1. D022 TaAl₃, point defect Au_Ta, 1 in every 9 substituted: PET-OMat-S (machine-learned potential) substitutional energy 1.35 eV
2. Rh₃NiZn₄ (space group P4/mmm), point defect Mn_Ni, 1 in every 4 substituted: PET-OMat-S (machine-learned potential) substitutional energy 0.36 eV
3. TiAu4 (space group C2/m), Ni substituting for Au, 1 in 24: r²SCAN+rVV10 substitutional energy -0.08 eV
4. Ca₂LaAl₉ (space group R-3m), point defect Sr_La, 1 in every 4 substituted: DFT-HSE06 substitutional energy 1.08 eV